Computed values

[r²SCAN+rVV10 on r²SCAN geometries] initially bare monoclinic HfO2(-111), then modified (added HF: 0.8 per nm²), recoil ejection of Hf from the surface, kick along the outward normal to the Hf atom, which has 6 Hf-O and 1 Hf-F bonds to the surface and lies 1.71 Å below the highest atom, 1.31 nm² cell at 0 K (remark: not checked against measurements): single-point removal energy of neutral Hf with no geometry optimization = 26.42 eV
[r2SCAN meta-GGA] HCl/Ge(100) at a coverage of 3.1 HCl per nm² (starting from the clean p(2×2) buckled-dimer surface), recoil ejection of Cl from the surface, kick along the outward normal to the Cl atom, which has 1 Cl-Ge bond to the surface and is outermost, 1.28 nm² cell at 0 K (remark: this method missed its lab check on differences between elements' cohesive energies): single-point removal energy of neutral Cl with no geometry optimization = 3.63 eV
[PBEsol on r²SCAN geometries] hydroxylated MgO(111), with 13.1 bridging OH per nm², recoil ejection of H from the surface, kick along the outward normal to the H atom, which has 1 H-O bond to the surface and is outermost, 0.91 nm² cell at 0 K (remark: not checked against measurements): single-point removal energy of neutral H with no geometry optimization = 5.53 eV
[RPBE on r²SCAN geometries] I-modified (100) Si (2×1 reconstruction, starting termination of one H per dimer atom, 0.8 I-for-H substitutions per nm²), recoil ejection of I from the surface, kick along the outward normal to the I atom, which has 1 I-Si bond to the surface and is outermost, 1.18 nm² cell at 0 K (remark: the same calculation in r2SCAN missed its lab check on differences between elements' cohesive energies): single-point removal energy of neutral I with no geometry optimization = 2.79 eV
[r2SCAN meta-GGA] Cu(100), with half a layer of Cl in fourfold hollows (c(2×2)), recoil ejection of Cu from the surface, kick along the outward normal to the Cu atom, which has 8 Cu-Cu and 2 Cu-Cl bonds to the surface and lies 1.66 Å below the highest atom, 1.01 nm² cell at 0 K (remark: this method missed its lab check on differences between elements' cohesive energies): single-point removal energy of neutral Cu with no geometry optimization = 4.10 eV
[r²SCAN+rVV10 on r²SCAN geometries] bare zinc-blende ZnS(110), recoil ejection of Zn from the surface, kick along the outward normal to the Zn atom, which has 3 Zn-S bonds to the surface and lies 0.56 Å below the highest atom, 1.22 nm² cell at 0 K (remark: not checked against measurements): single-point removal energy of neutral Zn with no geometry optimization = 5.55 eV
[r2SCAN meta-GGA] initially adsorbate-free Mo(100) slab with N added at an areal density of 2.5 nm⁻², recoil ejection of Mo from the surface, kick along the outward normal to the Mo atom, which has 9 Mo-Mo and 2 Mo-N bonds to the surface and lies 0.47 Å below the highest atom, 0.79 nm² cell at 0 K (remark: this method missed its lab check on differences between elements' cohesive energies; r2SCAN probably overstates the slab's magnetism): single-point removal energy of neutral Mo with no geometry optimization = 6.83 eV
[r²SCAN+rVV10 on r²SCAN geometries] β-Si₃N₄(101̄0) (bare, then 2 N exchanged for 3 O, 3.0/nm²), recoil ejection of SiO from the surface, kick along the outward normal to the group SiO as a whole with ligands that it shared with its neighbours, which has 1 Si-N, 2 Si-O and 1 O-Si bonds to the surface and whose Si lies 1.04 Å below the highest atom, 1.32 nm² cell at 0 K (remark: not checked against measurements): energy to remove a neutral SiO fragment to infinity without any relaxation = 15.66 eV
[r²SCAN+rVV10 on r²SCAN geometries] clean TiN(100) after replacing N with 3 Cl at 2.8 nm⁻², recoil ejection of Ti from the surface, kick along the outward normal to the Ti atom, which has 1 Ti-N and 4 Ti-Cl bonds to the surface and lies 0.48 Å below the highest atom, 0.71 nm² cell at 0 K (remark: not checked against measurements; the free atom's calculated spin isn't the real one's): single-point removal energy of neutral Ti with no geometry optimization = 10.07 eV
[HSE06 on r²SCAN geometries] monolayer of MoS₂ to which 8.6 O per nm² have been added, recoil ejection of SO from the surface, kick along the outward normal to the group SO as a whole, which has 2 S-O bonds to the surface and whose S lies 3.25 Å below the highest atom, 1.40 nm² cell at 0 K (remark: not checked against measurements): energy to remove a neutral SO fragment to infinity without any relaxation = 5.03 eV
[RPBE on r²SCAN geometries] a-Al₂O₃ with OH (reconstructed), OH → Cl at 5.4 nm⁻², recoil ejection of AlCl2 from the surface, kick along the outward normal to the group AlCl2 as a whole, which has 2 Al-O bonds to the surface and whose Al lies 1.77 Å below the highest atom, 1.11 nm² cell at 0 K (remark: not checked against measurements; a learned potential made the glass): energy to remove a neutral AlCl₂ fragment to infinity without any relaxation = 6.51 eV
[PBEsol on r²SCAN geometries] initially adsorbate-free Al(111) slab with H added at an areal density of 4.8 nm⁻², recoil ejection of AlH from the surface, kick along the outward normal to the group AlH as a whole, which has 3 Al-Al and 2 Al-H bonds to the surface and whose Al lies 1.49 Å below the highest atom, 0.83 nm² cell at 0 K (remark: the same calculation in r2SCAN missed its lab check on differences between elements' cohesive energies): energy to remove a neutral AlH fragment to infinity without any relaxation = 3.78 eV
[HSE06 on r²SCAN geometries] monolayer of WSe2, recoil ejection of Se from the surface, kick 50° from the outward normal at a random open azimuth to the Se atom, which has 3 Se-W bonds to the surface and is outermost, 1.51 nm² cell at 0 K (remark: not checked against measurements): single-point removal energy of neutral Se with no geometry optimization = 5.90 eV
[PBEsol on r²SCAN geometries] Si0.5Ge0.5(100)-(2×1), with one H on each dimer atom, then modified (added O: 6.5 per nm²), recoil ejection of O from the surface, kick along the outward normal to the O atom, which has 1 O-Ge and 1 O-Si bonds to the surface and lies 1.23 Å below the highest atom, 1.22 nm² cell at 0 K (remark: not checked against measurements): single-point removal energy of neutral O with no geometry optimization = 8.23 eV
[RPBE on r²SCAN geometries] initially bare W(110), then modified (added O: 4.7 per nm²), recoil ejection of WO2 from the surface, kick along the outward normal to the group WO2 as a whole with ligands that it shared with its neighbours, which has 10 W-W and 4 O-W bonds to the surface and whose W lies 1.15 Å below the highest atom, 0.85 nm² cell at 0 K (remark: the same calculation in r2SCAN missed its lab check on differences between elements' cohesive energies): energy to remove a neutral WO₂ fragment to infinity without any relaxation = 14.01 eV
[HSE06 on r²SCAN geometries] diamond(100)-(2×1), with one H on each dimer atom, recoil ejection of CH from the surface, kick along the outward normal to the group CH as a whole, which has 3 C-C bonds to the surface and whose C lies 1.01 Å below the highest atom, 1.01 nm² cell at 0 K (remark: the same calculation in r2SCAN missed its lab check on differences between elements' cohesive energies): energy to remove a neutral CH fragment to infinity without any relaxation = 12.15 eV
[RPBE on r²SCAN geometries] α-cristobalite SiO2(101) with 4.9 F per nm², then modified (O replaced by 2 F: 3.7 per nm²), recoil ejection of OSiF3 from the surface, kick along the outward normal to the group OSiF3 as a whole, which has 1 O-Si bond to the surface and whose O lies 2.54 Å below the highest atom, 1.63 nm² cell at 0 K (remark: not checked against measurements): energy to remove a neutral OSiF₃ fragment to infinity without any relaxation = 5.62 eV
[r²SCAN+rVV10 on r²SCAN geometries] initially adsorbate-free Ru(0001) slab with O added at an areal density of 7.9 nm⁻², recoil ejection of O from the surface, kick along the outward normal to the O atom, which has 3 O-Ru bonds to the surface and is outermost, 0.76 nm² cell at 0 K (remark: the same calculation in r2SCAN missed its lab check on differences between elements' cohesive energies): single-point removal energy of neutral O with no geometry optimization = 5.62 eV
[HSE06 on r²SCAN geometries] amorphous InGaZnO₄ bearing OH, reconstructed and then loaded with 3.4 HCl per square nanometre, recoil ejection of Cl from the surface, kick along the outward normal to the Cl atom, which has 1 Cl-Zn bond to the surface and is outermost, 1.16 nm² cell at 0 K (remark: not checked against measurements; a learned potential made the glass): single-point removal energy of neutral Cl with no geometry optimization = 4.60 eV
[PBEsol on r²SCAN geometries] AlN(101̄0) terminated by one NH₂ per surface Al atom and one H per surface N atom, recoil ejection of H from the surface, kick along the outward normal to the H atom, which has 1 H-N bond to the surface and is outermost, 0.93 nm² cell at 0 K (remark: not checked against measurements): single-point removal energy of neutral H with no geometry optimization = 5.29 eV
[RPBE on r²SCAN geometries] amorphous Si2N2O with 1.7 NH2, 3.4 OH and 3.4 NH per nm², recoil ejection of Si(NH2) from the surface, kick along the outward normal to the group Si(NH2) as a whole, which has 2 Si-O and 1 Si-N bonds to the surface and whose Si lies 2.33 Å below the highest atom, 1.18 nm² cell at 0 K (remark: not checked against measurements; a learned potential made the glass): energy to remove a neutral Si(NH₂) fragment to infinity without any relaxation = 12.83 eV
[r2SCAN meta-GGA] bare (110)-oriented In₀.₅Ga₀.₅As surface, recoil ejection of As from the surface, kick 25° from the outward normal at a random open azimuth to the As atom, which has 2 As-In and 1 As-Ga bonds to the surface and is outermost, 1.46 nm² cell at 0 K (remark: not checked against measurements): single-point removal energy of neutral As with no geometry optimization = 5.22 eV
[RPBE on r²SCAN geometries] Ir(111), with a quarter layer of O in fcc hollows (2×2), recoil ejection of O from the surface, kick along the outward normal to the O atom, which has 3 O-Ir bonds to the surface and is outermost, 1.02 nm² cell at 0 K (remark: the same calculation in r2SCAN missed its lab check on differences between elements' cohesive energies): single-point removal energy of neutral O with no geometry optimization = 4.39 eV
[RPBE on r²SCAN geometries] bare Pt(111) surface, recoil ejection of Pt from the surface, kick 25° from the outward normal at a random open azimuth to the Pt atom, which has 9 Pt-Pt bonds to the surface and is outermost, 0.80 nm² cell at 0 K (remark: the same calculation in r2SCAN missed its lab check on differences between elements' cohesive energies): single-point removal energy of neutral Pt with no geometry optimization = 5.87 eV